formula; space group; case; functional; result; expt.
Zn2NBr; -; sheet, +1% biaxial strain in its plane; DFT (LDA); EA 3.24 eV; -
hexagonal AlB2; P6/mmm; -; PET-OMAD-S (machine-learned potential); "Hill-averaged shear modulus G_H 104.8 GPa; VRH Young's modulus 264.6 GPa; C11 564.4 GPa; C12 97.28 GPa; C13 -0.44 GPa; C33 394.0 GPa"; Young's modulus 500 GPa (single crystal, platelets, tensile, in platelet plane)